Relaxed structures from a DFT study of W on Ge's site in Ge4Se3S (P-1)

They can include metastable forms and reference structures, such as a clean host or a free molecule. Learned potentials proposed many of the starting structures, and made any amorphous part.

A periodic cell (Ge71S18Se54W, charge -1, atomic moments summing to 0.9 μB), relaxed in r2SCAN+rVV10:
144
Lattice="7.2487 8.5952 -10.8559 7.1351 8.7137 10.8612 10.3895 -8.62 10.8881" pbc="T T T"
S 5.54 6.309 -7.044
Se 8.003 9.168 -6.921
Ge 7.935 6.585 -6.684
Ge 7.55 4.62 -4.139
Ge 10.043 7.587 -4.139
Se 9.079 10.813 -4.054
Se 10.08 5.03 -3.855
S 12.425 7.973 -3.796
Se 7.088 5.141 -1.676
Se 9.456 7.975 -1.693
Se 11.829 10.862 -1.67
Se 4.702 2.171 -1.626
Se 10.591 2.157 -1.626
Se 12.994 5.066 -1.624
Ge 6.918 7.716 -1.644
Ge 9.291 10.509 -1.508
Ge 11.741 13.399 -1.464
Ge 13.925 1.829 -1.408
Ge 2.168 1.852 -1.43
Ge 8.056 1.856 -1.412
Ge 4.596 4.724 -1.391
Ge 10.481 4.69 -1.354
Ge 12.855 7.612 -1.428
Ge 6.08 1.044 1.349
Ge 10.852 6.825 1.346
Ge 15.665 12.566 1.339
Ge 17.816 1.032 1.433
Ge 8.494 3.903 1.417
Ge 14.342 3.925 1.399
Ge 13.291 9.678 1.407
Ge 12.031 1.017 1.455
Ge 16.778 6.718 1.461
Se 9.498 0.66 1.638
Se 5.967 3.583 1.62
Se 11.829 3.568 1.629
Se 8.341 6.451 1.598
Se 14.232 6.462 1.622
Se 16.669 9.276 1.642
Se 10.757 9.363 1.607
Se 13.144 12.222 1.609
Se 3.577 0.667 1.664
Se 15.578 15.096 1.67
Se 15.391 0.701 1.915
Se 17.7 3.473 1.932
S 4.166 -2.248 3.797
S 10.024 -2.238 3.805
Se 6.521 0.691 3.84
S 3.123 3.544 3.813
S 8.934 3.537 3.787
S 14.637 3.671 3.81
Se 5.386 6.503 3.813
Se 11.254 6.485 3.844
S 7.84 9.328 3.754
S 13.737 9.321 3.778
Se 10.161 12.243 3.815
Se 16.075 12.201 3.836
Se 12.426 0.711 3.946
Se 17.139 6.373 3.953
Ge 6.559 -1.865 4.118
Ge 9.053 1.107 4.121
Ge 11.312 3.929 4.118
Ge 5.493 3.953 4.112
Ge 7.907 6.905 4.085
Ge 13.785 6.901 4.109
Ge 16.136 9.64 4.12
Ge 10.225 9.697 4.095
Ge 12.696 12.605 4.102
Ge 12.419 -1.819 4.167
Ge 3.284 1.125 4.183
Ge 19.631 6.852 4.158
Ge 15.1 1.414 4.429
Ge 16.918 3.616 4.44
W 17.144 1.561 5.916
Ge 14.596 -1.063 6.605
Ge 19.385 4.729 6.65
Ge 6.194 -3.99 6.742
Ge 8.65 -1.018 6.743
Ge 5.106 1.805 6.714
Ge 10.876 1.821 6.746
Ge 7.557 4.766 6.747
Ge 13.337 4.844 6.747
Ge 15.727 7.657 6.749
Ge 12.362 10.547 6.746
Ge 18.251 10.529 6.749
Ge 12.059 -4.001 6.757
S 16.963 -0.715 6.828
Ge 9.889 7.573 6.756
Se 8.713 -3.576 7.016
Se 14.575 -3.623 6.998
Se 7.621 2.215 7.026
Se 13.351 2.278 6.967
S 15.731 5.259 7.005
Se 12.417 7.992 7.023
Se 18.285 7.987 7.023
S 11.023 -0.621 7.057
S 9.946 5.147 7.074
S 21.757 5.162 7.056
S 14.749 10.912 7.08
S 20.64 10.9 7.08
Se 16.491 2.173 8.431
Se 14.057 -0.67 9.108
Se 18.803 5.066 9.138
Se 8.132 -0.676 9.231
Ge 16.286 4.586 9.235
Se 7.033 5.12 9.233
Se 12.894 5.122 9.25
Se 9.212 -6.443 9.261
Se 11.632 -3.537 9.256
Ge 14.116 1.872 9.323
Se 10.518 2.242 9.254
Se 9.457 8.018 9.251
Se 15.328 8.03 9.255
Se 21.216 8 9.271
Ge 11.529 -0.973 9.405
Ge 10.37 4.786 9.445
Ge 9.119 -3.898 9.521
Ge 8.018 1.864 9.53
Ge 18.693 7.594 9.509
Ge 6.939 7.662 9.51
Ge 12.813 7.657 9.527
Ge 15.344 -1.808 12.195
Ge 14.3 3.971 12.202
Ge 20.169 3.999 12.201
Ge 11.939 1.043 12.293
Ge 17.808 1.054 12.271
Ge 10.856 6.841 12.303
Ge 16.745 6.834 12.298
Ge 12.942 -4.746 12.366
Se 15.274 0.74 12.445
Se 17.65 3.603 12.436
Ge 22.624 6.898 12.372
Se 12.835 -2.193 12.513
Se 11.78 3.597 12.48
Se 14.207 6.518 12.49
Se 20.097 6.539 12.531
S 12.367 0.703 14.66
Se 14.696 3.632 14.713
Ge 17.227 4.049 14.947
Ge 14.754 1.074 14.952
Ge 11.354 4.031 14.97
Ge 14.41 -1.02 17.625
Ge 16.87 1.925 17.628
Se 16.938 -0.624 17.888
S 19.254 2.29 17.943

A periodic cell (Ge71S18Se54W, charge +1, atomic moments summing to 2.5 μB), relaxed in r2SCAN+rVV10:
144
Lattice="7.2487 8.5952 -10.8559 7.1351 8.7137 10.8612 10.3895 -8.62 10.8881" pbc="T T T"
S 5.505 6.312 -7.057
Se 7.922 9.209 -6.956
Ge 7.887 6.601 -6.69
Ge 10.052 7.561 -4.169
Ge 7.557 4.604 -4.145
Se 10.084 5.018 -3.863
S 12.426 7.956 -3.809
Se 7.09 5.14 -1.683
Se 9.452 7.969 -1.714
Se 11.82 10.849 -1.684
Se 4.7 2.177 -1.638
Se 10.59 2.152 -1.63
Se 12.993 5.059 -1.625
Ge 6.927 7.704 -1.614
Ge 9.293 10.493 -1.498
Ge 11.732 13.386 -1.467
Ge 2.176 1.838 -1.442
Ge 8.06 1.841 -1.413
Ge 13.918 1.832 -1.424
Ge 4.596 4.725 -1.386
Ge 10.48 4.686 -1.357
Ge 12.855 7.603 -1.435
Ge 6.051 1.054 1.339
Ge 14.297 3.947 1.338
Ge 10.837 6.825 1.325
Ge 15.641 12.579 1.331
Ge 12.007 1.043 1.398
Ge 17.796 1.03 1.408
Ge 8.471 3.916 1.4
Ge 16.744 6.72 1.411
Ge 13.272 9.679 1.397
Se 5.944 3.592 1.616
Se 11.805 3.576 1.634
Se 8.328 6.458 1.587
Se 14.213 6.466 1.629
Se 10.745 9.358 1.596
Se 13.125 12.221 1.601
Se 3.547 0.67 1.662
Se 9.504 0.661 1.666
Se 16.666 9.254 1.679
Se 15.564 15.112 1.669
Se 15.347 0.667 1.833
Se 17.709 3.508 1.848
S 4.155 -2.253 3.798
S 10.04 -2.246 3.808
Se 6.483 0.702 3.837
S 3.094 3.562 3.802
S 8.901 3.56 3.781
S 14.677 3.624 3.764
Se 5.374 6.512 3.808
Se 11.23 6.497 3.834
S 7.832 9.33 3.751
S 13.703 9.332 3.778
Se 10.148 12.242 3.809
Se 16.055 12.216 3.832
Se 12.449 0.697 3.942
Se 17.147 6.337 3.954
Ge 6.543 -1.863 4.12
Ge 12.429 -1.904 4.15
Ge 8.993 1.14 4.143
Ge 5.478 3.967 4.111
Ge 11.272 3.95 4.131
Ge 7.901 6.912 4.078
Ge 13.748 6.918 4.124
Ge 10.214 9.694 4.087
Ge 12.677 12.595 4.097
Ge 3.237 1.156 4.178
Ge 14.895 1.3 4.246
Ge 16.088 9.675 4.151
Ge 16.988 3.826 4.256
W 17.093 1.578 5.988
Ge 6.19 -3.992 6.736
Ge 14.513 -1.083 6.652
Ge 8.648 -1.028 6.736
Ge 5.119 1.786 6.702
Ge 10.888 1.808 6.734
Ge 7.556 4.762 6.732
Ge 13.339 4.842 6.743
Ge 19.368 4.795 6.684
Ge 9.887 7.566 6.742
Ge 12.364 10.535 6.735
Ge 18.251 10.525 6.738
Ge 12.043 -4.011 6.759
S 16.926 -0.681 6.84
Se 19.407 2.207 6.832
Ge 15.724 7.656 6.75
Se 13.382 2.265 6.941
Se 8.712 -3.585 7.007
Se 14.572 -3.613 6.995
S 11.026 -0.631 7.047
Se 7.621 2.207 7.018
S 15.739 5.243 6.988
S 21.731 5.16 7.05
Se 12.418 7.984 7.011
Se 18.281 7.979 7.011
S 9.943 5.138 7.059
S 14.75 10.906 7.076
S 20.64 10.896 7.07
Se 16.454 2.201 8.483
Se 14.039 -0.671 9.132
Se 11.621 -3.543 9.25
Se 8.136 -0.685 9.228
Se 10.532 2.23 9.24
Se 7.02 5.109 9.219
Se 12.894 5.115 9.24
Se 18.791 5.07 9.157
Se 9.461 8.005 9.238
Se 9.205 -6.443 9.274
Ge 14.069 1.871 9.334
Ge 16.271 4.629 9.25
Se 15.328 8.013 9.252
Se 21.21 8.002 9.261
Ge 11.503 -0.984 9.4
Ge 10.369 4.776 9.432
Ge 9.107 -3.899 9.504
Ge 8.03 1.85 9.525
Ge 6.945 7.644 9.494
Ge 18.69 7.609 9.501
Ge 12.811 7.65 9.519
Ge 15.357 -1.794 12.188
Ge 14.285 3.975 12.2
Ge 20.149 3.973 12.192
Ge 12.995 -4.734 12.342
Ge 11.936 1.028 12.299
Ge 17.795 1.056 12.269
Ge 10.847 6.841 12.305
Ge 16.742 6.833 12.3
Ge 22.612 6.824 12.345
Se 15.264 0.747 12.446
Se 17.633 3.6 12.436
Se 12.843 -2.19 12.5
Se 11.765 3.58 12.479
Se 14.207 6.523 12.495
Se 20.087 6.515 12.515
S 12.372 0.672 14.666
Se 14.682 3.639 14.71
Ge 17.213 4.032 14.949
Ge 12.46 -1.755 15
Ge 14.762 1.084 14.957
Ge 11.346 4.028 14.965
Ge 14.408 -1.009 17.621
Ge 16.87 1.918 17.637
Se 16.933 -0.633 17.883
S 19.257 2.285 17.941

A periodic cell (Ge31S8Se24W, charge +3, net moment 1 μB), relaxed in HSE06:
64
Lattice="-11.7588 0.0165 -0.0215 3.5389 -2.9523 -10.8487 -3.7098 -11.5476 0.0072" pbc="T T T"
Ge -11.766 -13.377 -9.498
Ge -3.525 -10.492 -9.495
Ge -6.956 -7.61 -9.533
Ge -5.817 -13.381 -9.435
Ge -9.333 -10.591 -9.394
Ge -1.076 -7.751 -9.414
Ge 1.399 -4.851 -9.377
Ge -4.449 -4.746 -9.365
Se -6.014 -10.858 -9.172
Se -9.453 -8.046 -9.238
Se -3.597 -7.988 -9.177
Se -1.109 -5.208 -9.151
Se -6.995 -5.058 -9.247
Se -8.301 -13.772 -9.091
Se -2.421 -13.836 -8.995
Se -0.109 -10.936 -8.976
S -3.127 -10.846 -7.075
S -9.905 -5.263 -7.072
S -8.871 -10.85 -7.033
Se -6.577 -7.872 -7.01
S -4.015 -5.112 -7.017
Se -0.648 -8.142 -6.881
Se -7.551 -2.226 -6.914
Se -1.562 -2.222 -6.898
Ge -7.547 -4.906 -6.784
Ge -2.859 -13.127 -6.656
Ge -6.516 -10.43 -6.674
Ge -9.844 -7.683 -6.73
Ge -4.033 -7.516 -6.675
Ge -1.611 -4.802 -6.692
Ge -8.724 -13.231 -6.585
Ge -0.831 -10.623 -6.594
W -8.771 -1.477 -4.788
Ge -5.344 -4.014 -4.22
Se -10.191 -12.264 -4.095
Ge -10.226 -9.628 -4.144
Ge -7.899 -6.931 -4.149
Ge -2.156 -6.874 -4.07
Ge 0.132 -4.052 -4.12
Ge -3.123 -1.158 -4.116
Ge -4.461 -9.684 -4.04
S -9.06 -3.554 -4.039
Se -4.355 -12.263 -3.872
S -7.86 -9.317 -3.779
S -2.081 -9.256 -3.809
Se -11.375 -6.496 -3.809
Se -5.383 -6.531 -3.819
S -3.004 -3.568 -3.745
Se -9.32 -0.699 -2.409
Se -10.767 -9.349 -1.669
Se -8.396 -6.375 -1.66
Se -6.007 -3.546 -1.738
Ge -13.258 -9.811 -1.582
Se -2.51 -6.468 -1.554
Ge -8.474 -3.867 -1.599
Se -11.807 -3.573 -1.65
Se -3.63 -0.674 -1.643
Se -4.929 -9.37 -1.537
Ge 0.036 -1.064 -1.481
Ge -6.149 -1.039 -1.508
Ge -7.457 -9.688 -1.401
Ge -2.596 -3.926 -1.358
Ge -10.894 -6.806 -1.316
Ge -5.015 -6.823 -1.302

A periodic cell (Ge31S8Se24W, charge +2, net moment 2 μB), relaxed in HSE06:
64
Lattice="-11.7588 0.0165 -0.0215 3.5389 -2.9523 -10.8487 -3.7098 -11.5476 0.0072" pbc="T T T"
Ge -3.583 -10.486 -9.609
Ge -5.938 -13.394 -9.45
Ge -1.096 -7.746 -9.461
Ge -6.986 -7.575 -9.5
Ge -11.715 -13.399 -9.351
Ge -9.351 -10.563 -9.356
Ge 1.401 -4.889 -9.361
Ge -4.506 -4.726 -9.323
Se -6.068 -10.879 -9.207
Se -9.485 -8.018 -9.19
Se -3.62 -7.986 -9.232
Se -1.113 -5.208 -9.184
Se -2.415 -13.852 -9.087
Se -7.032 -5.038 -9.113
Se -0.121 -10.933 -8.957
Se -8.374 -13.77 -8.933
S -3.176 -10.844 -7.186
S -8.899 -10.802 -6.985
Se -6.555 -7.934 -7.005
S -9.996 -5.212 -7.029
S -3.994 -5.165 -7.007
Se -0.707 -8.102 -6.907
Se -1.561 -2.253 -6.919
Ge -2.891 -13.139 -6.784
Se -7.695 -2.204 -6.769
Ge -6.502 -10.454 -6.696
Ge -9.905 -7.633 -6.685
Ge -4.017 -7.569 -6.71
Ge -1.59 -4.862 -6.696
Ge -0.897 -10.575 -6.598
Ge -7.65 -4.831 -6.6
Ge -8.867 -13.131 -6.392
W -12.837 -12.792 -4.711
Ge -2.875 -1.332 -4.394
Ge -7.922 -6.933 -4.158
Ge -5.391 -4.032 -4.204
Se -10.362 -12.218 -4.074
Ge -4.279 -9.712 -4.096
Ge -10.283 -9.622 -4.139
Ge -2.074 -6.848 -4.067
Ge 0.303 -4.006 -4.104
Se -3.808 -12.294 -3.977
S -9.08 -3.521 -3.966
Se -5.396 -6.556 -3.857
S -7.895 -9.325 -3.836
S -1.969 -9.234 -3.759
Se -11.313 -6.493 -3.818
S -3.003 -3.66 -3.828
Se -9.24 -0.709 -2.148
Se -3.503 -0.73 -1.903
Se -5.989 -3.581 -1.757
Se -8.395 -6.375 -1.685
Se -10.749 -9.351 -1.639
Se -4.879 -9.42 -1.626
Se -2.507 -6.446 -1.575
Ge -8.529 -3.827 -1.551
Se -11.829 -3.577 -1.633
Ge -6.03 -1.075 -1.554
Ge -13.229 -9.788 -1.489
Ge -7.398 -9.781 -1.507
Ge -5.002 -6.87 -1.359
Ge -2.618 -3.886 -1.41
Ge 0.08 -1.074 -1.429
Ge -10.873 -6.806 -1.327

A periodic cell (Ge31S8Se24W, charge +1, net moment 3 μB), relaxed in HSE06:
64
Lattice="-11.7588 0.0165 -0.0215 3.5389 -2.9523 -10.8487 -3.7098 -11.5476 0.0072" pbc="T T T"
Ge -11.772 -13.416 -9.485
Ge -3.519 -10.507 -9.51
Ge -6.956 -7.626 -9.532
Ge -5.825 -13.422 -9.447
Ge -9.335 -10.592 -9.394
Ge -1.066 -7.748 -9.426
Ge -4.463 -4.782 -9.365
Ge 1.4 -4.843 -9.356
Se -6.009 -10.898 -9.198
Se -9.46 -8.051 -9.214
Se -3.589 -7.996 -9.189
Se -6.997 -5.095 -9.188
Se -8.314 -13.801 -9.114
Se -1.103 -5.217 -9.123
Se -2.448 -13.834 -9.001
Se -0.109 -10.957 -8.994
S -3.131 -10.856 -7.097
S -8.863 -10.886 -7.042
Se -6.545 -7.955 -7.024
S -9.926 -5.246 -7.042
S -4.019 -5.136 -7.016
Se -7.553 -2.295 -6.954
Se -0.649 -8.161 -6.884
Se -1.617 -2.216 -6.911
Ge -6.491 -10.486 -6.699
Ge -9.849 -7.664 -6.701
Ge -4.02 -7.543 -6.684
Ge -7.552 -4.891 -6.678
Ge -1.626 -4.791 -6.651
Ge -8.732 -13.276 -6.606
Ge -2.904 -13.165 -6.626
Ge -0.826 -10.642 -6.611
W -8.777 -1.319 -4.879
Ge -10.217 -9.689 -4.153
Ge 0.435 -3.998 -4.168
Ge -7.907 -6.912 -4.137
Ge -2.096 -6.854 -4.088
Ge -5.417 -3.947 -4.119
Ge -3.179 -1.111 -4.092
Se -10.157 -12.261 -4.022
Ge -4.472 -9.651 -4.039
S -8.919 -3.583 -4.019
Se -4.411 -12.208 -3.856
S -7.851 -9.311 -3.784
S -2.08 -9.241 -3.809
Se -11.31 -6.499 -3.848
Se -5.391 -6.494 -3.82
S -3.057 -3.527 -3.751
Se -9.399 -0.706 -2.383
Se -10.782 -9.374 -1.689
Se -8.39 -6.382 -1.671
Se -11.81 -3.568 -1.711
Se -6.004 -3.546 -1.672
Ge -13.286 -9.848 -1.586
Se -4.937 -9.331 -1.55
Se -2.498 -6.431 -1.592
Ge -8.531 -3.819 -1.593
Se -3.651 -0.646 -1.629
Ge 0.001 -1.053 -1.483
Ge -6.176 -1.025 -1.471
Ge -7.469 -9.662 -1.413
Ge -10.876 -6.828 -1.362
Ge -2.583 -3.889 -1.397
Ge -5.006 -6.791 -1.321

A periodic cell (Ge31S8Se24W, net moment 2 μB), relaxed in HSE06:
64
Lattice="-11.7588 0.0165 -0.0215 3.5389 -2.9523 -10.8487 -3.7098 -11.5476 0.0072" pbc="T T T"
Ge -11.774 -13.411 -9.477
Ge -3.502 -10.509 -9.453
Ge -6.962 -7.645 -9.527
Ge -5.81 -13.437 -9.414
Ge -9.36 -10.595 -9.375
Ge -1.056 -7.719 -9.396
Ge -4.469 -4.792 -9.373
Ge 1.383 -4.788 -9.337
Se -8.322 -13.804 -9.155
Se -6.005 -10.901 -9.21
Se -9.467 -8.056 -9.206
Se -3.586 -7.985 -9.196
Se -7.005 -5.111 -9.195
Se -1.118 -5.177 -9.12
Se -2.441 -13.796 -8.937
Se -0.121 -10.968 -8.936
S -8.843 -10.917 -7.036
S -3.168 -10.817 -7.046
Se -6.54 -7.967 -7.025
S -9.926 -5.236 -7.032
S -4.047 -5.128 -7.021
Se -7.512 -2.31 -6.963
Se -0.661 -8.153 -6.886
Se -1.652 -2.186 -6.903
Ge -6.471 -10.507 -6.717
Ge -9.896 -7.658 -6.693
Ge -4.015 -7.536 -6.697
Ge -7.544 -4.897 -6.684
Ge -8.677 -13.318 -6.649
Ge -1.655 -4.737 -6.65
Ge -2.809 -13.121 -6.524
Ge -0.852 -10.738 -6.525
W -12.474 -12.867 -4.929
Ge -11.243 -3.978 -4.26
Ge -10.205 -9.759 -4.191
Ge -6.909 -12.646 -4.091
Ge -7.914 -6.919 -4.136
Ge -2.084 -6.853 -4.11
Ge -5.441 -3.932 -4.104
Se -10.143 -12.288 -4.007
Ge -4.494 -9.639 -4.043
S -8.891 -3.584 -4.02
Se -4.433 -12.185 -3.854
Se -11.303 -6.517 -3.867
S -7.838 -9.315 -3.785
S -2.102 -9.236 -3.813
Se -5.4 -6.483 -3.817
S -3.077 -3.517 -3.758
Se -9.401 -0.71 -2.427
Se -11.796 -3.565 -1.762
Se -10.783 -9.397 -1.718
Se -8.405 -6.391 -1.674
Se -5.999 -3.558 -1.657
Ge -13.288 -9.866 -1.603
Se -2.504 -6.42 -1.607
Ge -8.535 -3.824 -1.605
Se -3.659 -0.636 -1.628
Se -4.936 -9.323 -1.544
Ge 0.012 -1.055 -1.5
Ge -6.182 -1.028 -1.471
Ge -7.473 -9.652 -1.416
Ge -10.891 -6.856 -1.389
Ge -2.562 -3.877 -1.415
Ge -5.009 -6.782 -1.319

A periodic cell (Ge31S8Se24W, charge -1, net moment 1 μB), relaxed in HSE06 with forces of up to 0.14 eV/Å left:
64
Lattice="-11.7588 0.0165 -0.0215 3.5389 -2.9523 -10.8487 -3.7098 -11.5476 0.0072" pbc="T T T"
Ge -3.483 -10.52 -9.456
Ge -6.963 -7.662 -9.515
Ge -5.777 -13.465 -9.388
Ge -11.755 -13.431 -9.44
Ge -9.383 -10.613 -9.371
Ge -1.043 -7.707 -9.377
Ge -4.46 -4.803 -9.375
Ge 1.385 -4.745 -9.355
Se -8.301 -13.819 -9.163
Se -5.99 -10.918 -9.22
Se -9.467 -8.068 -9.209
Se -3.578 -7.986 -9.209
Se -6.999 -5.127 -9.194
Se -1.12 -5.157 -9.143
Se -2.407 -13.784 -8.9
Se -0.122 -10.992 -8.909
S -3.185 -10.798 -7.058
S -9.924 -5.229 -7.053
S -8.825 -10.942 -7.043
Se -6.53 -7.988 -7.022
S -4.047 -5.141 -7.027
Se -0.662 -8.132 -6.892
Se -7.453 -2.326 -6.932
Se -1.637 -2.201 -6.903
Ge -6.46 -10.532 -6.734
Ge -9.919 -7.645 -6.702
Ge -4.002 -7.548 -6.713
Ge -7.537 -4.899 -6.687
Ge -1.64 -4.727 -6.67
Ge -4.919 -1.805 -6.668
Ge -0.9 -10.82 -6.462
Ge -2.703 -13.056 -6.42
W -8.732 -1.339 -4.967
Ge -11.247 -3.964 -4.268
Ge -10.209 -9.776 -4.194
Ge -6.953 -12.62 -4.077
Ge -4.508 -9.633 -4.054
Ge -7.922 -6.924 -4.145
Ge -2.094 -6.844 -4.112
Ge -5.459 -3.914 -4.099
S -8.891 -3.608 -4.058
Se -10.126 -12.295 -3.998
Se -11.318 -6.51 -3.866
Se -4.486 -12.167 -3.837
S -7.839 -9.316 -3.779
S -2.11 -9.223 -3.813
Se -5.412 -6.468 -3.815
S -3.099 -3.494 -3.751
Se -9.406 -0.724 -2.472
Se -11.809 -3.549 -1.77
Se -10.787 -9.4 -1.727
Se -8.417 -6.386 -1.683
Se -6.024 -3.541 -1.656
Ge -13.295 -9.891 -1.617
Se -4.937 -9.312 -1.562
Se -2.513 -6.399 -1.607
Ge -8.557 -3.816 -1.645
Se -3.695 -0.62 -1.61
Ge -6.218 -1.003 -1.457
Ge 0.007 -1.029 -1.508
Ge -7.473 -9.636 -1.408
Ge -10.902 -6.86 -1.394
Ge -2.572 -3.855 -1.411
Ge -5.016 -6.777 -1.32

A periodic cell (Ge31S8Se24W, charge -2), relaxed in HSE06 with forces of up to 0.13 eV/Å left:
64
Lattice="-11.7588 0.0165 -0.0215 3.5389 -2.9523 -10.8487 -3.7098 -11.5476 0.0072" pbc="T T T"
Ge -6.959 -7.694 -9.491
Ge -5.787 -13.503 -9.387
Ge -3.437 -10.564 -9.404
Ge -1.025 -7.685 -9.353
Ge -4.468 -4.828 -9.388
Ge -11.719 -13.431 -9.35
Ge -9.388 -10.615 -9.347
Ge 1.382 -4.705 -9.335
Se -8.329 -13.842 -9.187
Se -5.962 -10.946 -9.233
Se -9.464 -8.064 -9.178
Se -3.562 -8.013 -9.207
Se -7.001 -5.159 -9.188
Se -1.127 -5.127 -9.165
Se -2.398 -13.755 -8.863
Se -0.099 -11 -8.839
S -8.796 -10.977 -7.038
S -3.165 -10.804 -7.021
Se -6.504 -8.046 -7.015
S -9.924 -5.189 -7.04
S -4.054 -5.167 -7.043
Se -0.67 -8.049 -6.894
Se -1.693 -2.22 -6.918
Ge -6.426 -10.591 -6.753
Se -7.454 -2.365 -6.848
Ge -9.963 -7.596 -6.683
Ge -3.984 -7.578 -6.725
Ge -7.52 -4.92 -6.68
Ge -1.649 -4.73 -6.692
Ge -4.898 -1.846 -6.689
Ge -2.648 -13.064 -6.377
Ge -12.631 -10.897 -6.356
W -8.714 -1.336 -4.906
Ge -11.224 -3.937 -4.283
Ge -10.222 -9.777 -4.216
Ge -7.932 -6.898 -4.17
Ge -6.962 -12.604 -4.093
Ge -2.116 -6.82 -4.099
Ge -5.481 -3.887 -4.08
S -8.86 -3.646 -4.064
Se -10.106 -12.291 -4.002
Ge -4.525 -9.612 -4.036
Se -11.34 -6.497 -3.863
Se -4.496 -12.146 -3.821
S -7.847 -9.292 -3.781
S -2.138 -9.189 -3.78
Se -5.428 -6.442 -3.808
S -3.117 -3.475 -3.737
Se -9.41 -0.724 -2.475
Se -11.819 -3.531 -1.779
Se -10.805 -9.392 -1.743
Se -8.433 -6.378 -1.687
Ge -13.309 -9.893 -1.603
Se -2.534 -6.366 -1.591
Ge -8.592 -3.815 -1.645
Se -6.052 -3.513 -1.643
Se -3.702 -0.595 -1.616
Se -4.962 -9.286 -1.548
Ge -6.226 -0.966 -1.456
Ge 0.008 -1.016 -1.497
Ge -7.496 -9.612 -1.413
Ge -10.912 -6.852 -1.396
Ge -2.582 -3.826 -1.401
Ge -5.041 -6.75 -1.314

A periodic cell (Ge31S8Se24W, charge +4), relaxed in HSE06 with forces of up to 0.11 eV/Å left:
64
Lattice="-11.7588 0.0165 -0.0215 3.5389 -2.9523 -10.8487 -3.7098 -11.5476 0.0072" pbc="T T T"
Ge -3.578 -10.486 -9.585
Ge -6.986 -7.581 -9.505
Ge -11.699 -13.376 -9.376
Ge -5.934 -13.376 -9.383
Ge -1.095 -7.744 -9.439
Ge 1.396 -4.884 -9.363
Ge -9.353 -10.567 -9.347
Ge -4.483 -4.697 -9.262
Se -6.065 -10.859 -9.167
Se -9.479 -8.024 -9.189
Se -3.622 -7.979 -9.222
Se -1.124 -5.197 -9.177
Se -7.024 -5.021 -9.172
Se -2.39 -13.85 -9.089
Se -0.128 -10.918 -8.965
Se -8.345 -13.76 -8.752
S -3.167 -10.848 -7.166
S -8.921 -10.764 -6.952
Se -6.574 -7.886 -7.001
S -9.97 -5.211 -7.037
S -3.989 -5.193 -6.958
Se -0.706 -8.087 -6.897
Se -1.508 -2.269 -6.888
Ge -2.84 -13.126 -6.787
Ge -6.522 -10.41 -6.668
Ge -9.903 -7.631 -6.687
Ge -4.021 -7.605 -6.703
Ge -7.622 -4.854 -6.712
Ge -1.575 -4.886 -6.705
Se -7.688 -2.176 -6.745
Ge -0.889 -10.566 -6.609
Ge -8.93 -13.043 -6.298
W -9.11 -1.349 -4.621
Ge -2.982 -1.395 -4.529
Ge -5.32 -4.143 -4.386
Ge -7.914 -6.927 -4.184
Se -10.449 -12.15 -4.073
Ge -4.235 -9.724 -4.1
Ge -10.283 -9.518 -4.12
Ge 0.069 -4.048 -4.09
Se -3.603 -12.318 -4.041
Ge -2.116 -6.865 -4.046
S -9.197 -3.468 -4.002
Se -5.392 -6.618 -3.872
S -2.993 -3.688 -3.854
S -7.905 -9.3 -3.828
Se -11.361 -6.478 -3.79
S -1.94 -9.231 -3.744
Se -9.179 -0.735 -2.114
Se -3.567 -0.746 -2.024
Se -6.019 -3.58 -1.9
Se -8.388 -6.381 -1.677
Se -4.865 -9.451 -1.633
Se -10.726 -9.326 -1.618
Ge -8.457 -3.891 -1.59
Se -11.834 -3.572 -1.623
Ge -6.042 -1.089 -1.561
Ge -13.2 -9.762 -1.477
Ge -7.39 -9.808 -1.506
Se -2.515 -6.448 -1.545
Ge 0.1 -1.063 -1.479
Ge -5.007 -6.887 -1.355
Ge -2.636 -3.889 -1.394
Ge -10.877 -6.777 -1.29

A periodic cell (Ge31S8Se24W, charge +3, net moment 1 μB), relaxed in DD-RSH-CAM with forces of up to 0.12 eV/Å left:
64
Lattice="-11.7588 0.0165 -0.0215 3.5389 -2.9523 -10.8487 -3.7098 -11.5476 0.0072" pbc="T T T"
Ge -11.766 -13.383 -9.508
Ge -5.824 -13.384 -9.454
Ge -3.524 -10.494 -9.503
Ge -6.956 -7.608 -9.545
Ge -9.328 -10.595 -9.397
Ge -1.078 -7.749 -9.426
Ge 1.4 -4.854 -9.383
Ge -4.449 -4.748 -9.372
Se -6.998 -5.054 -9.261
Se -6.017 -10.856 -9.175
Se -9.455 -8.047 -9.244
Se -3.6 -7.987 -9.179
Se -1.113 -5.205 -9.156
Se -8.311 -13.77 -9.096
Se -2.426 -13.84 -9.002
Se -0.106 -10.936 -8.984
S -3.132 -10.845 -7.08
S -9.908 -5.261 -7.07
S -8.873 -10.849 -7.028
Se -6.582 -7.867 -7.007
S -4.017 -5.112 -7.014
Se -0.654 -8.134 -6.888
Se -7.555 -2.233 -6.917
Se -1.581 -2.219 -6.913
Ge -7.547 -4.906 -6.783
Ge -2.871 -13.132 -6.65
Ge -6.519 -10.431 -6.666
Ge -9.847 -7.682 -6.724
Ge -4.032 -7.516 -6.666
Ge -1.611 -4.797 -6.685
Ge -8.731 -13.233 -6.57
Ge -0.833 -10.622 -6.59
W -8.769 -1.463 -4.794
Ge -7.902 -6.931 -4.156
Ge -5.346 -4.005 -4.226
Se -10.178 -12.269 -4.076
Ge -10.223 -9.64 -4.148
Ge -2.153 -6.876 -4.077
Ge 0.171 -4.042 -4.123
Ge -3.122 -1.154 -4.125
Ge -4.462 -9.683 -4.047
S -9.04 -3.565 -4.031
Se -4.351 -12.263 -3.872
S -7.855 -9.319 -3.784
S -2.081 -9.26 -3.811
Se -11.37 -6.499 -3.807
Se -5.379 -6.53 -3.821
S -3.001 -3.564 -3.752
Se -9.32 -0.704 -2.389
Se -10.762 -9.353 -1.662
Se -8.392 -6.376 -1.657
Se -6.006 -3.55 -1.731
Ge -13.261 -9.816 -1.574
Ge -8.483 -3.86 -1.6
Se -11.811 -3.573 -1.639
Se -3.622 -0.677 -1.639
Se -4.925 -9.374 -1.53
Se -2.507 -6.466 -1.548
Ge 0.036 -1.06 -1.469
Ge -6.148 -1.038 -1.493
Ge -7.458 -9.688 -1.399
Ge -2.599 -3.92 -1.357
Ge -10.89 -6.808 -1.306
Ge -5.014 -6.823 -1.294
